Formula; Case; Functional; Remark; Result
an extra Pd atom in amorphous Ru80P20; relaxed from the largest voids, mean over sites; DFT-r2SCAN; a learned potential made the glass; "Bader charge of Pd (at rest) -0.19 e; Bader volume of Pd (at rest) 14.2 Å³; magnetic moment of Pd (at rest) 0 μB; distance from Pd to its nearest atom (at rest) 2.34 Å"
regular Si-Si bond + H, near the SiO₂/Si₀.₇₅Ge₀.₂₅(001) interface (Si₀.₇₅Ge₀.₂₅ strained to Si); depth in Si₀.₇₅Ge₀.₂₅ = 1.5 Å, relative to interface 1; DFT-HSE06; "one site in one model; the passivant doesn't stay bonded at the defect; the defect moves or rebonds away from this site; this method missed its lab check"; "transition level above valence band of Si0.75Ge0.25 (+1/0) 0.05 eV; transition level above valence band of Si0.75Ge0.25 (0/-1) 0.78 eV"